(001)-oriented LaSrSi3 surface in Cmcm, 14.1-Å-thick slab by HSE06 => work function 3.00 eV